Simulation summary

With r²SCAN with HSE06 band edges, we obtain for VAu2 on AlGaN2(000-1) (remark: this method failed its lab check) an n-type barrier height of 2.60 eV and a p-type barrier height of 1.59 eV.
Calculations on Mo(110) on TiO2(001) (brookite structure) with r²SCAN+rVV10 with HSE06 band edges yield an n-type barrier height of 0.38 eV.
Calculations on face-centered cubic Au (111)/orthorhombic SnWO4 (010) with r²SCAN+rVV10 with HSE06 band edges (remark: this method failed a lab check: a barrier's change between two metals on one substrate) yield an n-type barrier height of 0.33 eV and a p-type barrier height of 1.45 eV.
Calculations on the Sb (0001)–fluorite-structured PbF2 (111) interface with r²SCAN+rVV10 with HSE06 band edges yield an n-type barrier height of 2.19 eV.
Calculations on a Ti5Ge3/3C-SiC (001) Schottky contact with r²SCAN with HSE06 band edges (remark: this method failed its lab check) yield an n-type barrier height of 0.59 eV and a p-type barrier height of 1.63 eV.
With r²SCAN+rVV10 with HSE06 band edges, we obtain for 1L-PtTe2 supported on TiN (100) (remark: this method failed a lab check: a barrier's change between two contacts, against spectra) an n-type barrier height of 0.466 eV and a p-type barrier height of 0.185 eV.
Calculations on Fd-3m LaMg2(111) on P21/m V2O5(001) with r²SCAN+rVV10 with HSE06 band edges (remark: this method failed a lab check: a barrier's change between two metals on one substrate) yield an n-type barrier height of 0.24 eV and a p-type barrier height of 2.59 eV.
Calculations on Ti(0001) on NaCl(110) (rock salt structure) with r²SCAN+rVV10 with HSE06 band edges yield an n-type barrier height of 1.17 eV.
Calculations on a HfZn2/AlGaN2 (000-1) Schottky contact with r²SCAN with HSE06 band edges (remark: this method failed its lab check) yield an n-type barrier height of 1.21 eV and a p-type barrier height of 2.97 eV.
With r²SCAN+rVV10 with HSE06 band edges, we obtain for NaCl-type ThP (100)/rhombohedral GeTe (11-20) (remark: this method failed a lab check: a barrier's change between two metals on one substrate) an n-type barrier height of 0.31 eV.
Calculations on hexagonal TiSe (10-10)/cubic BAs (100) with r²SCAN+rVV10 with HSE06 band edges (remark: this method failed a lab check: a barrier's change between two metals on one substrate) yield an n-type barrier height of 1.68 eV and a p-type barrier height of 0.07 eV.
With HSE, we obtain for interstitial copper segregated at the NiSi(101)/Si(111) interface (1.95×10¹⁴ atoms/cm²) (remark: another sort of site lies lower; a lone dopant may differ; an idealized interface; the same calculation in r2SCAN failed its lab check) a Schottky barrier height for electrons, φ_Bn of 0.65 eV and a Schottky barrier height for holes of 0.51 eV.
Calculations on monolayer MoS2 on ZrSiSe with r²SCAN+rVV10 with HSE06 band edges (remark: this method failed a lab check: a barrier's change between two contacts, against spectra) yield an n-type barrier height of 0.804 eV and a p-type barrier height of 1.274 eV.
With r²SCAN with HSE06 band edges, we obtain for a BaSi6/6H-SiC (0001) Schottky contact (remark: this method failed its lab check) an n-type barrier height of 0.63 eV and a p-type barrier height of 2.28 eV.
With r²SCAN with HSE06 band edges, we obtain for a Ti2N/4H-SiC (000-1) Schottky contact (remark: this method failed its lab check) an n-type barrier height of 1.43 eV and a p-type barrier height of 1.71 eV.
With r²SCAN+rVV10 with HSE06 band edges, we obtain for P63/mmc Hf(0001) on Pnma LaYO3(100) (remark: this method failed a lab check: a barrier's change between two metals on one substrate) an n-type barrier height of 1.60 eV and a p-type barrier height of 4.76 eV.
With r²SCAN+rVV10 with HSE06 band edges, we obtain for orthorhombic Ru5Si3 (110)/orthorhombic SrH2 (100) (remark: this method failed a lab check: a barrier's change between two metals on one substrate) an n-type barrier height of 1.49 eV and a p-type barrier height of 2.72 eV.
Calculations on Sc5Si3 on Si(110), with segregated As with r²SCAN with HSE06 band edges (remark: this method failed its lab check) yield an n-type barrier height of 0.27 eV and a p-type barrier height of 0.85 eV.
When HfSi2 on Si is measured, the Schottky barrier for electrons is 0.53 eV (n-type, highest reported value). Calculations on HfSi2 on Si(001) with r²SCAN with HSE06 band edges (remark: this method failed its lab check) yield an n-type barrier height of 0.31 eV and a p-type barrier height of 0.81 eV.
With r²SCAN with HSE06 band edges, we obtain for a ScPd2Ga/N-terminated diamond (110) Schottky contact (remark: this method failed its lab check) an n-type barrier height of 2.42 eV and a p-type barrier height of 2.88 eV.
With r²SCAN+rVV10 with HSE06 band edges, we obtain for cubic YP (100)/chalcopyrite CuInTe2 (001) (remark: this method failed a lab check: a barrier's change between two metals on one substrate) an n-type barrier height of 0.72 eV and a p-type barrier height of 0.11 eV.
Calculations on Ru2B3 on SiGe(110) with r²SCAN with HSE06 band edges (remark: this method failed its lab check) yield an n-type barrier height of 0.54 eV and a p-type barrier height of 0.50 eV.
With r²SCAN+rVV10 with HSE06 band edges, we obtain for cubic TaIr3 (110)/bixbyite-type Pr2O3 (110) (remark: this method failed a lab check: a barrier's change between two metals on one substrate; 4f levels left out) an n-type barrier height of 1.40 eV and a p-type barrier height of 3.65 eV.
With HSE, we obtain for Si→C substitution at the TiSi(001)/Si(111) junction interface (1.95×10¹⁴ atoms/cm²) (remark: another sort of site lies lower; a lone dopant may differ; an idealized interface; the same calculation in r2SCAN failed its lab check) a Schottky barrier height for electrons, φ_Bn of 0.35 eV and a Schottky barrier height for holes of 0.80 eV.